DFT results

## O interstitial near the m-ZrO2(001)/a-SiO2 interface, 3.6 Å into the monoclinic ZrO2 from interface 1, bonded to 1 O + 3 Zr at charge +2, bonded to 3 Zr at charge -2
HSE06 results
remark: one site in one model; a metastable level; includes a wider rearrangement of the stack; the defect moves or rebonds away from this site; its depth differs with its charge; this method missed its lab check; includes rebonding
vertical level above valence band of monoclinic ZrO2 (charge -1 to -2): 3.96 eV
relaxation energy after the vertical transition (charge -1 to -2): 3.18 eV
mass-weighted displacement ΔQ between the charge states (-1/-2): 21.9 amu^½ Å